[TASK] C vacancy near the 4H-SiC/nitrided SiO2 interface, polar faces, 3.2 Å into the 4H-SiC from interface 2, the C face, (000-1), of 4H-SiC against nitrided SiO2, at a site bonded to 4 Si (remark: one site in one model; includes a wider rearrangement of the stack; the carrier is trapped on other atoms nearby; involves a charge that breaks a bond of the interface's own; not converged with the cell's size; the same calculation in HSE06 missed its lab check): Fermi level above the 4H-SiC VBM at which charge states +2 and +1 have equal formation energy = 0.42 eV